DFT results

With DFT-r2SCAN, we obtain for Ag3P11 in Cm (remark: doubtful: the result may have an error that comes from the set-up or the analysis) a maximum first-shell bond length around phosphorus of 2.563 Å.

Calculations on MoAsP in Pca2_1 (biaxially strained by -1% in the (001) plane) with DFT-r2SCAN yield a maximum first-shell bond length around phosphorus of 2.510 Å and an out-of-plane strain normal to (001) of 0.722 %.

With DFT-r2SCAN, we obtain for In2PAs in Pm (+1% biaxial strain in the (100) plane) a maximum first-shell bond length around phosphorus of 2.588 Å and an out-of-plane strain normal to (100) of -0.732 %.

Calculations on CoPSe in P2_1/c (external pressure of 3 GPa) with DFT-HSE06 yield a maximum first-shell bond length around phosphorus of 2.296 Å and a ΔV/V of -2.038 %.

Calculations on Cu2LiNa2FrP2 in C2/m (external pressure of 2 GPa) with DFT-PBEsol yield a maximum first-shell bond length around phosphorus of 2.426 Å and a ΔV/V of -10.81 %.

With rVV10, we obtain for C29H23OP in Cc (external pressure of 1 GPa) a maximum first-shell bond length around phosphorus of 1.512 Å and a ΔV/V of -6.087 %.

With HSE06+D3, we obtain for C9H7P3 in P-1 (biaxially strained by +1% in the (001) plane) a maximum first-shell bond length around phosphorus of 1.822 Å and an out-of-plane strain normal to (001) of -0.854 %.

Calculations on Na6AsPS8 in Pm (+1% uniaxial strain along [001]) with DFT-r2SCAN yield a maximum first-shell bond length around phosphorus of 2.049 Å and a mean ε_trans of -0.413 %.

Calculations on C6H6IP in P21/m (at 2 GPa) with HSE06+D3 yield a maximum first-shell bond length around phosphorus of 1.721 Å and a ΔV/V of -17.40 %.

With DFT-r2SCAN, we obtain for InGa6P4Sb3 in Cm (+1.5% uniaxial strain along [010]) a maximum first-shell bond length around phosphorus of 2.566 Å and a mean ε_trans of -0.321 %.

With DFT-HSE06, we obtain for NaP3O8 in C2/m (-3% uniaxial strain parallel to [001]) a maximum first-shell bond length around phosphorus of 1.696 Å.

Calculations on In5P2Sb3 in Immm with DFT-r2SCAN yield a maximum first-shell bond length around phosphorus of 2.927 Å.

Calculations on B4NP2As in Pmm2 (at 1 GPa) with r2SCAN+D3(BJ) yield a maximum first-shell bond length around phosphorus of 2.009 Å and a ΔV/V of -3.320 %.

With DFT-r2SCAN, we obtain for ordered LaCuAs0.75P0.25 in Imm2 (external pressure of 6 GPa) a maximum first-shell bond length around phosphorus of 2.302 Å and a ΔV/V of -5.496 %.

Calculations on In4B3P7 in Imm2 with DFT-r2SCAN yield a maximum first-shell bond length around phosphorus of 2.129 Å.

With DFT-r2SCAN, we obtain for In3BP4 in Imm2 (biaxially strained by -2.4% in the (001) plane) a maximum first-shell bond length around phosphorus of 2.594 Å and an out-of-plane strain normal to (001) of 2.238 %.

With DFT-r2SCAN, we obtain for Pt8La2P in Amm2 (+0.8% uniaxial strain parallel to [100]) a maximum first-shell bond length around phosphorus of 2.454 Å and a mean ε_trans of -0.262 %.